crystal & symmetry & system & functional & remark & result \\
\hline
LaAuGa$_6$ & P4/mmm & - & PBEsol & - & formation energy -0.46 eV/atom \\
TiPt4Al & Cmmm & on the lattice of TiCu4Al & HSE06 & - & computed band gap 0.00 eV \\
BaSe$_2$S & Cc & - & PBEsol & - & lowest optical phonon at the zone centre (negative if imaginary) 32.46 cm⁻¹; mean electronic relative permittivity 7.834; long-wavelength refractive index (mean over directions) 2.799 \\
Cu$_2$SnSb & R-3m & - & PBEsol & - & resistivity times mean free path, ρλ (in the basal plane) 8.418 10⁻¹⁶ Ω m²; resistivity times mean free path, ρλ (along c) 6.192 10⁻¹⁶ Ω m² \\
NbVN$_2$ & P-6 & - & vdW-DF2 & - & volume 10.4 Å³/atom \\
LaCuSi & P6$_3$/mmc & uniaxially strained by -3% along [11-20] & r2SCAN & without LO-TO splitting & highest zone-center phonon 303 cm-1 \\
Ge$_2$Sn & P4/nmm & - & SCAN+rVV10 & - & formation energy 0.28 eV/atom \\
Mg$_2$HgZn$_3$Se$_6$ & P3m1 & - & HSE06 & - & computed band gap 1.42 eV \\
Pt$_6$MgAl & Fm-3m & - & EAM (force field) & - & shear modulus (Hill average) 59.13 GPa; Young's modulus (Hill average) 163.8 GPa; highest zone-centre vibration of the computed cell 404.8 cm⁻¹; Poisson's ratio (Hill average) 0.385; longitudinal speed of sound in a polycrystal 4.372 km/s; transverse speed of sound in a polycrystal 1.888 km/s \\
BaHfN$_2$ & I-42d & - & OFR2 & - & formation energy -1.52 eV/atom \\
Ba$_2$RuZnO$_6$ & Fm-3m & - & PBEsol+SOC & not the ground state & density of states within about 0.2 eV of the Fermi level 0.524 states/eV per atom; largest spin moment on one atom 1.180 μB; largest orbital moment on one atom, in size 0.058 μB \\
PbSi$_2$Ge$_3$ & P3m1 & lattice fixed to that of SnSi$_2$Ge$_3$ & PBEsol & - & density of states within about 0.4 eV of the Fermi level 0.210 states/eV per atom \\
NbRh5 & Cmmm & - & PET-OMAD-S (machine-learned potential) & - & formation energy -0.34 eV/atom \\
In$_{10}$PN & P2/m & lattice fixed to that of Y$_{10}$PN & HSE06 & - & density of states within about 0.4 eV of the Fermi level 0.406 states/eV per atom \\
RbNaH$_2$Cl$_4$ & I422 & - & r2SCAN & - & volume 23.2 Å³/atom \\
Sc$_2$TiO & Cmmm & lattice fixed to that of Sc$_2$ZrO & r2SCAN+rVV10 & - & density of states within about 0.2 eV of the Fermi level 0.842 states/eV per atom; mean Fermi velocity 2.802 10⁵ m/s \\